M-Nb2O5 (I4/mmm): theory against experiment

Lattice constant a. In the lab it is 20.44 Å (M, X-ray powder diffraction). Calculations give 20.46 Å with r2SCAN and 20.39 Å with HSE06.